Compound & Symmetry & Case & Theory & Remark & Result \\
\hline
Ni(CH2CHCH2)Cp adsorbed on Ni/Si-terminated NiSi(111) precovered with 7.8 Ni per nm² & - & in-plane cell area 1.16 nm² & r2SCAN+rVV10//rev-vdW-DF2 & the same calculation in rev-vdW-DF2 missed its lab check on clean surfaces & E$_f$ vs. gas-phase Ni(CH2CHCH2)Cp -4.28 eV \\
amorphous SiO2 with 4.1 OH per nm² & - & band of the rock of CH3 bonded to Si (the higher in wavenumber of 2 such; 2 modes per cell) at the reacting site after the step O-H* + SiMe3(OEt) → O-SiMe2(OEt)* + CH4, 1.5 nm² cell & rev-vdW-DF2 & not checked against measurements; one small patch, and a learned potential made the glass; the product may have lower forms & integrated IR absorption intensity per cell, polarised along the surface normal 41 km/mol \\
ligand redistribution RhH$_2$F$_4$(g) + AlH$_3$(g) → RhH$_3$F$_3$(g) + AlH$_2$F(g) & - & - & r2SCAN-D4//ωB97X-D3(BJ) & not checked against measurements; a species has a lower, rearranged form; a species is a high-lying quartet, not what would really form & ΔH$_{rxn}$ at 298 K -305.7 kJ mol⁻¹ \\
cleavage of oxygen from surface-bound MoOI$_2$, with MoI$_2$ and O both staying adsorbed, on Mo$_5$Si$_3$(110) terminated by silicon & - & - & r2SCAN+rVV10//rev-vdW-DF2 & this method puts whole depositions too far uphill & reaction energy at infinite separation of the adsorbed species -0.88 eV \\
supported 3-atom Co cluster on β-Si$_3$N$_4$(0001), Si-H density 6.0 per nm² and NH density 6.0 per nm² & - & most stable isomer identified, with any surface reaction & r2SCAN+rVV10 & this method missed its lab check; it reacts with the surface, and a lower structure may well be missing; the reference is hcp Co, though this method puts fcc lower & excess energy per atom relative to the bulk metal 1.95 eV \\
H diffusion along the Σ5 (210)[001] symmetric tilt grain boundary in bcc W & - & - & PBEsol & the same calculation in r2SCAN missed its lab check & segregation energy relative to the most stable site in bulk W (negative = favourable) -1.05 eV \\
monoclinic HfO$_2$ & - & W$_{i}$, net spin moment: 0 μB for charge +6, 1 μB for charge +5 & DD-r2SCAN & an unsure charge correction; the host also self-traps holes; such values missed their lab check & vertical emission energy for radiative capture of a hole by the defect in charge state +5 0.33 eV; vertical hole photoionization energy of the defect in charge state +6 2.29 eV \\
HfZrO4 & Pc & Al on Zr's site next to N on O's site, polar orthorhombic phase, Hf and Zr in alternate (001) planes, charge +1, spin 1/2, on the O site with 1 Hf and 2 Zr at a mean 2.11 Å, about C1 symmetry, nucleus: N with 1 O at 1.41 Å, 1 Al at 1.93 Å and 1 Hf at 2.34 Å, part of the defect and with the most spin & r2SCAN on HSE06 geometries & - & ¹⁴N nuclear quadrupole coupling constant -6.74 MHz; Voronoi spin population of the atom 0.802 electrons \\
Si(001)(2×1)-H & - & those unreacted Si-H bonds that were held in place (13 per cell) around the step H* + H* → H2(g) (at neighbouring atoms of two dimers in one row (Si-H and Sn-H)), in-plane cell area of 2.4 nm² & finite-field PBEsol & not checked against measurements; each bond is taken as a local mode & pre-reaction IR intensity summed over their stretching modes, with the field perpendicular to the surface 169 km/mol \\
rutile GeO$_2$ & - & Cu$_{Ge}$, charge 0, spin 3/2, about Cs symmetry, nucleus: Cu with 6 O at 1.90 to 1.98 Å, part of the defect and with the most spin & HSE06 & transition-metal guests' couplings missed their lab check; the orbital term is left out, and may be large & axial hyperfine parameter b of copper-63 (A∥ = a$_{iso}$ + 2b) -10.2 MHz \\
ScF$_3$(100) at its fivefold site & - & ligand transfer F* + TiCl4 → Cl* + TiFCl3, which hands Cl to a top Sc atom (originally bonded to 5 F; already with 2 Cl in place of as many F), surface area of 1.62 nm² per cell & r2SCAN+rVV10 & not checked against measurements & adsorption energy before reaction (negative if bound) -1.25 eV \\
interstitial H near the interface of SiO2 on Si0.5Ge0.5(001) strained to Si & - & 0.6 Å into the amorphous SiO2 from interface 1, bonded to 2 Si at charge +1, bonded to 1 Si at charge -1 & r2SCAN & one site in one model; shallow levels aren't counted; its rebonding leaves an atom further out short of a bond & equilibrium defect charge state across the full band gap of Si$_{0.5}$Ge$_{0.5}$ -1 e \\
Si$_2$H$_6$* on Si-terminated C54-TiSi$_2$(111) precovered by F* at 15.4 nm⁻² & - & in-plane cell area 1.36 nm² & optB88-vdW//rev-vdW-DF2 & the same calculation in rev-vdW-DF2 missed its lab check on clean surfaces; the surface itself rearranges; the layer rearranges into a lower form than its reference; it may split as it lands; an adsorbed state may be short-lived; the layer has a lower arrangement that the search missed; may include a further rebuilding of the surface; it binds differently on the clean surface & change in adsorption energy relative to the clean surface (positive = weaker binding) 0.07 eV \\
BH$_2$ on Mo(321) with 6.3 preadsorbed I atoms per nm² & - & in-plane cell area 1.11 nm² & optB88-vdW//rev-vdW-DF2 & the same calculation in rev-vdW-DF2 missed its lab check on clean surfaces & reaction energy of formation from gaseous BH$_3$ and gaseous H$_2$ -1.88 eV; change in adsorption energy relative to the clean surface (positive = weaker binding) 0.66 eV \\
GaN & - & Ir$_{Ga}$, charge -1, spin 3/2, about C3v symmetry, nucleus: Ga with 4 N at 1.93 to 1.95 Å, 6.38 Å from the atom with the most spin, mean of 6 alike & r2SCAN on HSE06 geometries & - & Voronoi spin population of the atom 0.001 electrons \\
gaseous SiCpMe3 & - & name: (cyclopentadienyl)trimethylsilane & G0W0@ωB97X-D3(BJ)//ωB97X-D3(BJ) & - & binding energy of the occupied level numbered 13 from the HOMO, degenerate sets counted once 17.6 eV; binding energy of the occupied level numbered 14 from the HOMO, degenerate sets counted once 18.0 eV \\